With DFT (r2SCAN), we obtain for Sr2FeTaO6 (space group P4/mmm) (+3% biaxial strain in the (001) plane) a magnetic moment of 0.49 μB/atom. With DFT (PBEsol), we obtain for monoclinic Co2AgPd (space group P21/m, #11) a magnetic moment of 0.93 μB/atom. With DFT (r2SCAN), we obtain for rhombohedral GdOH (space group R-3m, #166) (biaxial ε∥ = +3%, (0001) plane) a magnetic moment of 2.33 μB/atom. Calculations on orthorhombic CaPdMn (space group Imma, #74) with DFT (PBEsol) (remark: not the ground state) yield a magnetic moment of 1.22 μB/atom. Calculations on cubic Ba2FePbO6 (space group Fm-3m, #225) (under 12 GPa) with PBEsol+U (remark: not the ground state) yield a magnetic moment of 0.40 μB/atom. With rev-vdW-DF2, we obtain for VSn4S8Se2 (space group P3m1) a magnetic moment of 0.07 μB/atom. Calculations on orthorhombic Ni5B2 (space group Cmmm, #65) (moments aligned ferromagnetically) with DFT (r2SCAN) yield a magnetic moment of 0.25 μB/atom. With DFT (LDA), we obtain for HfZrIr2Co2Pb2 (space group P-4m2) a magnetic moment of 0.20 μB/atom. Calculations on tetragonal URuGa5 (space group P4/mmm, #123) with DFT (LDA) yield a magnetic moment of 0.00 μB/atom. With hybrid DFT (HSE06), we obtain for cubic MgCoIrSn (space group F-43m, #216) a magnetic moment of 0.37 μB/atom. Calculations on monoclinic CuBi2F8 (space group C2/m, #12) with DFT (r2SCAN) yield a magnetic moment of 0.09 μB/atom. Calculations on LiMnPO (space group Pmma) with BEEF-vdW yield a magnetic moment of 0.00 μB/atom. Calculations on orthorhombic FeCo10Ni (space group Pmm2, #25) with hybrid DFT (HSE06) (remark: doubtful: the cell isn't fully relaxed) yield a magnetic moment of 1.97 μB/atom. With DFT (PBEsol), we obtain for orthorhombic Cr3Al2C2 (space group Cmmm, #65) (in the unit cell of Cr3Al2B2) a magnetic moment of 0.33 μB/atom. With r²SCAN+rVV10, we obtain for tetragonal Ni2Ir4GaAl (space group P4/mmm, #123) a magnetic moment of 0.49 μB/atom. With optB88-vdW, we obtain for monoclinic C12H20CoN2O12 (space group C2/m, #12) (under 2 GPa) a magnetic moment of 0.06 μB/atom.